Simulation summary

Within DFT (PBEsol), Sn3Ge5 (Cm) is found to have a D(E) averaged from about 0.2 eV below to about 0.2 eV above E_F of 0.157 states/eV per atom.

Within revTPSS, rhombohedral MgSiPAs (R3m, #160) is found to have a D(E) averaged from about 0.2 eV below to about 0.2 eV above E_F of 0.338 states/eV per atom and a Fermi velocity averaged over the Fermi surface of 3.423 10⁵ m/s.

SrSnNbTiO6 (F-43m) (+1.5% biaxial strain in the (001) plane, other dimensions held) was studied in WC, where its D(E) averaged from about 0.2 eV below to about 0.2 eV above E_F equals 0.274 states/eV per atom.

Within DFT (PBE), trigonal Ga2NAs (P3m1, #156) is found to have a D(E) averaged from about 0.2 eV below to about 0.2 eV above E_F of 0.142 states/eV per atom.

Within DFT-LDA, tetragonal Ca4BaSi3 (P4/mmm, #123) is found to have a D(E) averaged from about 0.2 eV below to about 0.2 eV above E_F of 0.663 states/eV per atom.

rhombohedral ordered Ta0.5Nb0.5As (R-3m, #166) was studied in WC, where its D(E) averaged from about 0.2 eV below to about 0.2 eV above E_F equals 0.877 states/eV per atom and its Fermi velocity averaged over the Fermi surface equals 4.845 10⁵ m/s.

Within DFT (PBE), tetragonal Pd2LaGe2 (I4/mmm, #139) (external pressure of 6 GPa) is found to have a D(E) averaged from about 0.2 eV below to about 0.2 eV above E_F of 0.545 states/eV per atom.

orthorhombic Mo3TiN2 (Imm2, #44) (+2.25% shear, axes [010] and [100]) was studied in DFT (PBEsol), where its D(E) averaged from about 0.2 eV below to about 0.2 eV above E_F equals 0.386 states/eV per atom, its strain energy equals 3.094 meV/atom and its shearing stress (τ) equals 3.784 GPa.

monoclinic NiPt2CoGe4 (Pm, #6) was studied in r2SCAN+rVV10, where its D(E) averaged from about 0.2 eV below to about 0.2 eV above E_F equals 0.354 states/eV per atom.

Within PBE+D3(BJ), rhombohedral GeSc2Se2Te2 (R-3m, #166) (external pressure of 2 GPa) is found to have a D(E) averaged from about 0.2 eV below to about 0.2 eV above E_F of 0.828 states/eV per atom.

Within DFT-LDA, cubic Al2NiTa (Fm-3m, #225) is found to have a D(E) averaged from about 0.2 eV below to about 0.2 eV above E_F of 0.811 states/eV per atom and a Fermi velocity averaged over the Fermi surface of 3.033 10⁵ m/s.

rhombohedral Zr4HfC2N3 (R-3m, #166) was studied in r2SCAN+rVV10, where its D(E) averaged from about 0.2 eV below to about 0.2 eV above E_F equals 0.231 states/eV per atom.

orthorhombic ordered Sn0.7Si0.3 (Imm2, #44) ((001) biaxial strain, ε = +2%) was studied in vdW-DF, where its D(E) averaged from about 0.2 eV below to about 0.2 eV above E_F equals 0.560 states/eV per atom, its strain energy equals 3.984 meV/atom and its average in-plane normal stress (+ tensile, − compressive) equals 1.145 GPa.

Within DFT (PBE), tetragonal HgRu2Si (P4/mmm, #123) (uniaxial strain ε = -2.4% along [110]) is found to have a D(E) averaged from about 0.2 eV below to about 0.2 eV above E_F of 1.072 states/eV per atom and a Fermi velocity averaged over the Fermi surface of 3.165 10⁵ m/s.

Within DFT (PBEsol), IrMo2Al (P4/mmm) is found to have a D(E) averaged from about 0.2 eV below to about 0.2 eV above E_F of 0.689 states/eV per atom, a Fermi velocity averaged over the Fermi surface of 2.766 10⁵ m/s, a Hill-averaged shear modulus G_H of 109.7 GPa, an aggregate Young's modulus Y (VRH) of 286.3 GPa, an elastic tensor component C11 of 475.0 GPa and an elastic tensor component C12 of 108.0 GPa.

Within rev-vdW-DF2, hexagonal BeSiP2 (P-6m2, #187) is found to have a D(E) averaged from about 0.2 eV below to about 0.2 eV above E_F of 0.457 states/eV per atom and a Fermi velocity averaged over the Fermi surface of 6.452 10⁵ m/s.